{"compound": "the gas-phase reaction [AlMe2(NEtMe)]2 → 2 AlMe2(NEtMe)", "method": "a collision-limit estimate on PBE0-D3(BJ)", "remark": "not checked against measurements", "log10 of the upper limit to the high-pressure-limit rate constant (s⁻¹) at 200 °C": -3.6, "log10 of the upper limit to the high-pressure-limit rate constant (s⁻¹) at 300 °C": 0.7, "log10 of the upper limit to the high-pressure-limit rate constant (s⁻¹) at 400 °C": 3.6}
{"compound": "a-SiO₂ (4.1 OH/nm²)", "system": "reaction O-H* + Mo(NMe2)4 → O-Mo(NMe2)3* + HNMe2 (Mo(NMe2)4 = tetrakis(dimethylamido)molybdenum), surface cell area 1.45 nm², p = 10 Pa", "method": "transition-state theory on rev-vdW-DF2//r2SCAN+rVV10", "remark": "this method missed its lab check on sticking probabilities; a structure isn't fully relaxed; an upper limit; no saddle was found; one patch of a glass that a learned potential made; the slab has a lower form", "lg(r_net / s⁻¹) per site, competing pathways excluded, T = 150 °C": 4.2, "lg(r_net / s⁻¹) per site, competing pathways excluded, T = 250 °C": 4.1, "lg(r_net / s⁻¹) per site, competing pathways excluded, T = 350 °C": 4.1, "lg(r_net / s⁻¹) per site, competing pathways excluded, T = 450 °C": 4.0}